DFT results

Formula  Case  Theory  Remark  Result
slab model of the tetragonal HfO2 (110) surface (P42/nmc, free-standing, 6 cation layers)  indices referred to a 3.6 × 3.6 × 5.2 Å cell, 1 O adsorbed as peroxide per 26 Å² surface cell on each side  HSE06 on r2SCAN+rVV10 geometries  not checked against measurements; it may have no barrier to the lower form; only metastable  E_surf (mean of both faces, relative to the crystal and free O2 at 0 K) 1.89 J m⁻²; excess energy over the bulk monoclinic (P21/c) polymorph and free O2 molecules at 0 K 665.7 meV per cation; absolute electrostatic potential energy difference between the vacuum regions on either side of the slab 0.00 eV
free-standing (111) slab of monoclinic (P21/c) ZrO2 with 10 cation layers  adsorbate-free  r2SCAN+rVV10  not checked against measurements  E_surf (mean of both faces) 1.56 J m⁻²; total energy relative to the bulk m-phase (P21/c) 241.3 meV per cation; absolute electrostatic potential energy difference between the vacuum regions on either side of the slab 0.00 eV